LDA run on rhombohedral B4PNSb2 [R3m, no. 160] finished: energy of formation = 0.41 eV per atom
SCAN+rVV10 run on fluorite-type CrO2 [Fm-3m] finished: energy of formation = -2.00 eV per atom [lab value: CrO2 (TiO2 type): formation enthalpy = -598 kJ/mol, or -2.07 eV/atom]